tetragonal CaAuZn$_3$(100) surface [I4mm], 4.1 Å film by EV93 => work function Φ 2.97 eV
tetragonal Zr$_4$RhGa [I422] by HSE12 => calculated bandgap energy 0.00 eV